GaBaPO (space group #156) by r2SCAN => upper limit of the phonon spectrum 645 cm^-1, maximum longitudinal phonon frequency at the Gamma point 644 cm^-1, phonon band center 223 cm^-1, θ$_{D}$ (from mean phonon frequency) 427 K, largest phonon band gap 144 cm^-1, zero-point energy 41.4 meV/atom
NbBa$_{3}$As$_{3}$O (space group #62) by r²SCAN+rVV10 => d$_{NN}$(Nb–O) 1.87 angstrom, d$_{NN}$(Nb–As) 2.46 angstrom, d$_{NN}$(Ba–O) 2.64 angstrom
Ga$_{3}$K (space group #119) by r2SCAN => isotropic average of the electronic dielectric tensor 25.84
RuAsP (space group #31) by r2SCAN => max. EO coefficient r$_{ij}$ 0.98 pm/V, maximum electro-optic figure of merit n³r 88.2 pm/V, largest n³r divided by the dielectric constant along the field 3.17 pm/V
phenacite-type germanium nitride by r2SCAN => 1D u$_{rms}$(Ge) at 0 K 0.033 angstrom, 1D u$_{rms}$(N) at 0 K 0.053 angstrom
BaRu2O8 (space group C2/m) by r2SCAN => average frequency weighted by the Ba partial VDOS 69 cm^-1, average frequency weighted by the Ru partial VDOS 249 cm^-1, average frequency weighted by the O partial VDOS 381 cm^-1
Pt$_{2}$BaP$_{3}$ (space group #14) by r²SCAN+SOC (remark: The undoped crystal's own electrons and holes change the coefficient by 10 μV/K or more up to 10¹⁸ per cm³ at 300 K, up to 10²⁰ at 600 K and up to 10²⁰ at 900 K, and the second set's often at heavier doping and lower temperature too. Those values hang on the gap, and on giving electrons and holes the same relaxation time. r2SCAN usually makes a gap too narrow. HSE06 gives these bands a gap of 0.46 eV) => intrinsic conductivity per unit relaxation time (σ/τ) at T = 300 K 0.059 ×10¹⁸ per Ω m s, intrinsic conductivity per unit relaxation time (σ/τ) at T = 600 K 0.95 ×10¹⁸ per Ω m s, intrinsic conductivity per unit relaxation time (σ/τ) at T = 900 K 3.2 ×10¹⁸ per Ω m s
ScZrTaO6 (space group P42nm), electrons by r²SCAN+SOC => Seebeck coefficient S at T = 600 K and doping concentration 1e+18 cm⁻³ -776 μV/K, Seebeck coefficient S at T = 600 K and doping concentration 1e+19 cm⁻³ -578 μV/K, Seebeck coefficient S at T = 600 K and doping concentration 1e+20 cm⁻³ -380 μV/K, Seebeck coefficient S at T = 600 K and doping concentration 1e+21 cm⁻³ -187 μV/K
ordered Mg$_{0.5}$Zn$_{0.5}$Se (space group #33) by r²SCAN+rVV10 => vib. free energy (50 K) 31 meV/atom, vib. free energy (100 K) 27 meV/atom, vib. free energy (200 K) 7 meV/atom, vib. free energy (298 K) -23 meV/atom, vib. free energy (600 K) -160 meV/atom, vib. free energy (1000 K) -400 meV/atom
ordered BaSe$_{0.8}$S$_{0.2}$ (space group #71), calculated at 600 K by r²SCAN+rVV10 => phonon frequency below which 50% of the heat is carried for a grain size of 100 nm 55 cm^-1, phonon frequency below which 90% of the heat is carried for a grain size of 100 nm 94 cm^-1
Mo$_{3}$CsS$_{3}$ (space group #176), n-type conduction by r²SCAN+SOC (remark: The undoped crystal's own electrons and holes change the coefficient by 10 μV/K or more up to 10²⁰ per cm³ at 300 K, up to 10²⁰ at 600 K and up to 10²⁰ at 900 K, and the second set's often at heavier doping and lower temperature too. Those values hang on the gap, and on giving electrons and holes the same relaxation time. r2SCAN usually makes a gap too narrow. HSE06 gives these bands a gap of 0.02 eV) => Seebeck coefficient S at T = 900 K and doping concentration 1e+18 cm⁻³ -3 μV/K, Seebeck coefficient S at T = 900 K and doping concentration 1e+19 cm⁻³ -3 μV/K, Seebeck coefficient S at T = 900 K and doping concentration 1e+20 cm⁻³ 0 μV/K, Seebeck coefficient S at T = 900 K and doping concentration 1e+21 cm⁻³ -20 μV/K
Ga$_{2}$SiSe (space group #122) by r2SCAN => mean onsite force constant of the gallium atoms 135 N/m, mean onsite force constant of the silicon atoms 198 N/m, mean onsite force constant of the selenium atoms 116 N/m